Simulation summary

* BaYAgTeSe2 [Cmcm, #63]: r2SCAN+rVV10 me* along a 0.37 m_0, electron mass parallel to the c-axis 1.2 m_0, electron effective mass along the b axis 1.8 m_0
* KInP [C2/m]: r2SCAN+rVV10 second-order elastic constant C11 78.7 GPa, second-order elastic constant C12 12.6 GPa, second-order elastic constant C13 20.1 GPa, second-order elastic constant C22 66.2 GPa, second-order elastic constant C23 18.9 GPa, second-order elastic constant C33 48.2 GPa
* Ba2Pd6ZnB [R-3m]: r²SCAN compression modulus 89 GPa
* yttrium palladium phosphide YPd4P2 [Pnma, #62]: r²SCAN n(Y 4d) per atom summed over filled states 2.0, yttrium 4d band centre (filled states only, Fermi level at zero) -3.13 eV, n(Pd 4d) per atom summed over filled states 9.2, palladium 4d band centre (filled states only, Fermi level at zero) -3.63 eV, n(P 3p) per atom summed over filled states 3.7, phosphorus 3p band centre (filled states only, Fermi level at zero) -4.69 eV